First-principles data

formula & space group & theory & lowest zone-centre optic mode frequency (negative when imaginary) [cm⁻¹] & average high-frequency dielectric constant & polarization-averaged long-wavelength refractive index & birefringence Δn (n_e − n_o) \\
\hline
CsRb2TlCl6 & No. 146 & PBEsol & 39.79 & 2.719 & 1.649 & -0.008 \\